Computed values

formula & symmetry & case & functional & remark & isotropic ⁵¹V hyperfine coupling constant [MHz] & A_dip(⁵¹V) (A∥ = A_iso + 2A_dip) [MHz] \\
\hline
InGaZnO4 & P2/m & vanadium (V, which isn't a vacancy) on Ga's site, Ga and Zn ordered in rows, charge 0, spin 1, about Cs symmetry, nucleus: V with 5 O at 1.89 to 2.14 Å, part of the defect and with the most spin & DD-PBE0 on HSE06 geometries & transition-metal guests' couplings missed their lab check; the orbital term is left out, and may be large & -123 & 34.3 \\